Calculated properties

PBE gives a neutral S vacancy defect in ordered Hf0.5Zr0.5S0.5Se1.5 (space group P3m1, no. 156) (+0.75% biaxial strain in the (0001) plane, 24-atom supercell) (remark: doubtful: the moment doesn't fit the electron count, so bands are partly filled on this k-mesh) a M_tot per cell of 1.021 μ_B and a largest on-site spin moment of 0.322 μ_B.